## Ru (space group P63/mmc), N-P pair (interstitial N and P on Ru's site), 96-site supercell, 2.48 Å apart, sharing no host neighbours, N beside 5 Ru
r2SCAN meta-GGA results
displacement of P off the lattice site: 0.56 Å

## amorphous oxide with a metal composition of In:Ga:Zn = 3:2:1, O atom (bonded to 2 In and 2 Ga; 2.88 Å from the defect) at an O vacancy with one H 2.9 Å away (charge -1; as H on metal; the missing O was bonded to 1 In, 1 Ga and 2 Zn; the metals nearest to the vacant site are Ga at 1.7 Å, In at 1.9 Å, Zn at 2.2 Å, Zn at 2.3 Å and In at 3.6 Å)
r2SCAN meta-GGA results
remark: not checked against measurements; a learned potential made the glass; it may ionize in a larger cell; metals trap two of the electrons, and in HSE06 such forms are almost never as stable as charge +1; without the cell's charged background, about 0.2 eV higher per unit of positive charge; with the core hole its sign may differ
initial-state O 1s binding-energy shift (relative to its element's mean in the defect-free film): -0.03 eV
initial-state O 1s binding-energy shift (relative to the same atom without the defect): -0.27 eV

## cleavage of the In–N bond by aqueous F⁻ in the In(OH)F(H$_{2}$O)-NHIn(OH)$_{2}$(H$_{2}$O) cluster model of InN, pathway with the entering group first bound to the metal, at 1 M etchant with 3 more explicit waters
LC-ωPBE-D3(BJ)/SMD//B3LYP-D4 results
remark: this method missed its lab check; the change with temperature is unreliable; the metal has fewer neighbors than in many solids, so may react far more easily than its film; the metal may hold too few waters; ωB97M-V's barriers on metals are below measured ones; forms with a further bridge, which can be much lower, were left out
log10 of the Eyring rate per bond in s⁻¹ (80 °C, 1 mol/L of etchant): 2.4

## H diffusion along the coherent interface of Rh(111) with Ru(0001), 1:1 surface cells in registry, relative rotation 0°, ruthenium strained by -0.6% and -0.6%
DFT (PBEsol) results
remark: the same calculation in r2SCAN missed its lab check; an idealized interface
migration barrier of the interstitial H (along [-101]): 0.46 eV
migration barrier of the interstitial H (along [1-21]): 0.46 eV

## the aqueous cleavage of the W-O bond of WO2(OH)-OWO2OH (a cluster model of WO3) by NH2OH (by its O), 3 further explicit waters, etchant at 1 mol/L, a path on which the metal first binds the new group
ωB97M-V/SMD//B3LYP-D4 results
remark: this method missed its lab check; the metal has fewer neighbors than in many solids, so may react far more easily than its film; the metal may hold too few waters; ωB97M-V's barriers on metals are below measured ones; forms with a further bridge, which can be much lower, were left out
Gibbs energy barrier at 25 °C (largest rise from the reactants or any minimum reached first): 41.8 kJ/mol
log10 of the Eyring rate per bond in s⁻¹ (25 °C, 1 mol/L of etchant): 5.5

## the aqueous cleavage of the Si-O bond of Si(CH3)2(OH)-OSi(OH)3 (a cluster model of a low-k organosilicate) by H3PO4 with H3O⁺, 3 further explicit waters, etchant at 1 mol/L, its parts already together, associative path
ωB97M-V/SMD//B3LYP-D4 results
remark: this method missed its lab check
Gibbs energy of the reactant complex relative to the separated reactants (25 °C): 20.4 kJ/mol
Gibbs energy of the first transition state relative to the separated reactants (Si-O forms, 25 °C): 56.8 kJ/mol
Gibbs energy of the intermediate relative to the separated reactants (adduct, 25 °C): 46.5 kJ/mol
Gibbs energy of the second transition state relative to the separated reactants (Si-O breaks and 2 H transfers, 25 °C): 97.6 kJ/mol
Gibbs energy of the product complex relative to the separated reactants (25 °C): 19.5 kJ/mol

## otherwise clean InAs(111)B-2×2, reaction C2H5* → C2H5(g) (desorption of a radical) at a surface As adatom, with a bare neighbouring As atom, 1.92 nm² surface cell
r2SCAN+rVV10 results
length of the As-C bond before it breaks: 2.00 Å

## (101)-oriented alpha-cristobalite SiO$_{2}$ with a silanol number of 4.9 OH/nm2 (all single silanols), reaction O-As(NMe2)2* + H2O → O-As(NMe2)(OH)* + HNMe2 (co-reactant's ligand exchange; following O-H* + As(NMe2)3 → O-As(NMe2)2* + HNMe2; the grafted As is bonded to one O of the surface), simulation box cross-sectional area: 1.63 nm2
rev-vdW-DF2//r2SCAN+rVV10 results
remark: not checked against measurements; includes a rearrangement after desorption
desorption energy of the gaseous product: -0.09 eV

## wurtzite ZnO (space group P63mc), Li on Zn's site next to Na on Zn's site, in its lowest form at each charge
HSE06 hybrid DFT results
remark: the pair may not be bound; not checked against measurements
relaxation volume (charge -2, Fermi level at the valence band top): 2.3 Å³
relaxation volume (charge -2, Fermi level at the conduction band bottom): -2.8 Å³
slope of the formation energy with tensile biaxial strain in the (001) plane (charge -2, Fermi level at the valence band top): -22 meV/%
slope of the formation energy with tensile strain under uniaxial stress along [100] (charge -2, Fermi level at the valence band top): -6 meV/%

## an adatom of Au on free-standing monolayer WS2 (2H) under 2% biaxial tension
HSE06 hybrid DFT results
remark: such sites, shapes and spins missed their lab check
net spin moment (charge +1): 0.0 μB
distance from the Au atom to its nearest neighbour, S (charge +1): 2.26 Å
height of the Au atom above the sheet's outer atomic plane (charge +1): 2.19 Å
Bader charge of the Au atom (charge +1): 0.33 e
net spin moment (charge 0): 1 μB
distance from the Au atom to its nearest neighbour, S (charge 0): 2.40 Å

## clean InP(110), C atom (bonded to 3 H and N; one of 4 alike) of intact adsorbed SiMe2(NMe2)2, adsorbate coverage of 0.68 per nm²
r2SCAN ΔSCF on r2SCAN+rVV10 geometries results
remark: not checked against measurements
core-level C 1s binding-energy shift (relative to C bonded to 3 H and N in gaseous SiMe2(NMe2)2): -0.14 eV
initial-state part of the C 1s shift (relative to C bonded to 3 H and N in gaseous SiMe2(NMe2)2): 0.99 eV
final-state (screening) part of the C 1s shift (relative to C bonded to 3 H and N in gaseous SiMe2(NMe2)2): -1.13 eV

## fluorosilicate glass (SiOF) with 7% F (modelled as Si36F8O68), one NH3 molecule, at one cell's bottleneck, in a ring of 10 Si and 10 O atoms, centred 2.28 Å from the nearest atom of the undisturbed glass, closest contact H to O 2.07 Å
r2SCAN+rVV10 results
remark: the glass is a bond-switching model
length of the hop over the barrier: 3.2 Å
largest net move of an atom of the glass in the hop over the barrier: 0.3 Å
barrier of that single hop from its shallower side (at coarser settings): 0.22 eV
barrier of that single hop from its deeper side (at coarser settings): 0.53 eV

## Ga dangling bond (backed by two As and one O) with Ge in place of the Ga near the interface of Al2O3 on Ga-terminated GaAs(001), 0.7 Å inside GaAs from interface 1, the cation-terminated top GaAs (001) surface capped by Al$_{2}$O$_{3}$
HISS results
remark: one site in one model; the same calculation in HSE06 missed its lab check
transition level above valence band of GaAs (+1/0): 0.22 eV

## amorphous In-Zn oxide (In:Zn = 1:5), O atom (bonded to 1 In and 3 Zn at 1.88 to 2.22 Å), defect-free, quenched sample 6
HSE06 on r2SCAN geometries results
remark: such values missed their lab check; a learned potential made the glass; the sign means little, as η is near 1
quadrupole coupling C_Q of ¹⁷O: 1.30 MHz

## hydroxylated monoclinic ZrO2(001), with 7.5 bridging OH per nm², Hf atom (in C7H11HfN; bonded to N and 5 C, and to 3 O of the surface) of the adsorbed product of the step O-H* + O-Hf(C5H5)(NMe2)2* → (O)2Hf(C5H5)(NMe2)* + HNMe2 (earlier: HfCp(NMe2)3 binds at O-H and loses NMe2 as HNMe2), coverage 0.93 per nm²
HSE06 ΔSCF on r2SCAN+rVV10 geometries results
remark: not checked against measurements; the product may have lower forms; less sure for a transition metal in a compound
core-level Hf 4f7/2 binding-energy shift (relative to Hf bonded to 3 N and 5 C in gaseous HfCp(NMe2)3): 0.79 eV

## amorphous Nb2O5, reaction Nb-O + HF → Nb-F + H-O of one molecule with one Nb-O bond, lowest found in a search over such bonds
r2SCAN+rVV10 results
remark: this method missed its lab check on reaction energies; a learned potential made the glass; the search is unsure in glasses with a metal; the attacked bond doesn't fully break
reaction energy (from the free gas and the empty glass, negative if favourable): -1.71 eV